DFT results

With HSE06 ΔSCF on r2SCAN+rVV10 geometries, we obtain for an O atom (in O2S; bonded to S, and to Si of the surface; one of 2 alike) of reacted SO2 (inserted into a surface Si-Si bond) on Si(100)-(2×1), with one OH and one H on each dimer, and every OH on the same side of the row (coverage 0.85 per nm²) (remark: not checked against measurements; the surface is metastable, as it has a lower form; other products may be lower) an O 1s XPS chemical shift referenced to the O atom bonded to S in the free SO<sub>2</sub> molecule of -3.26 eV.
Calculations on Mo(CO)6 on silicon-terminated tetragonal MoSi2(112) with a pre-existing N(CH3)2 coverage of 3.6 per nm² (1.65 nm² cell) with rev-vdW-DF2 yield a net adsorbate charge (Bader partitioning of the electron density) of -0.05 e, a change in surface work function after adsorption of 0.04 eV and a largest harmonic frequency of the adsorbed species of 2097 cm-1.